Calculated properties

## Cd3SnS2Te2 (space group P3m1), at 6 GPa
HSE06 results
computed smallest direct gap: 1.048 eV

## monoclinic Mg3SSeTe (space group Cm, #8)
HISS+SOC results
mean atomic volume: 27.0 Å³ per atom